Calculated properties

Within LAK with a full core hole on r²SCAN geometries, an O atom (neighbours Zn at 1.96 Å (which has 4 O), Zn at 2.03 Å (4 O), In at 2.19 Å (6 O), In at 2.23 Å (6 O); 2.58 Å from the defect) at an O vacancy (charge +2; the missing O was bonded to 1 Ga and 2 Zn; nearest metals Zn at 2.2 Å, Ga at 2.5 Å, Zn at 2.8 Å, Ga at 3.1 Å and Ga at 3.5 Å) in amorphous InGaZnO4 (remark: such values missed their lab check; a learned potential made the glass) is found to have a shift in the O K-edge absorption threshold with respect to the same atom without the defect of 0.18 eV and a shift of the intensity-weighted mean energy of the O K-edge absorption vs. the same atom with the defect absent of -0.33 eV.